Simulation summary

Crystal	System	Method	Remark	Result
β-Si3N4(0001) with 6.0 NH2 and 6.0 NH per nm²	reaction N-H* + Al(NMe2)3 → N-Al(NMe2)2* + HNMe2 (first ligand exchange), 1.50 nm² cell	r²SCAN+rVV10	-	ZPE correction to the activation energy relative to the adsorbed state -0.10 eV; zero-point energy correction to the transition-state energy relative to the separated reactants -0.06 eV; ΔE_ZPE for reactant adsorption before reaction 0.03 eV; zero-point contribution to the reaction energy, with reactants and products each at infinite separation -0.01 eV
(111) surface of nickel carrying 4.8 Cl per nm² on the terrace	etch step *NiCl + *Cl → NiCl2(g) (the Ni is an adatom, and takes Cl from the terrace), cell area 0.83 nm²	r²SCAN+rVV10	not checked against measurements; another form of the site takes a further ligand with no barrier; the open-shell product is less sure	E_rxn to the isolated products 2.69 eV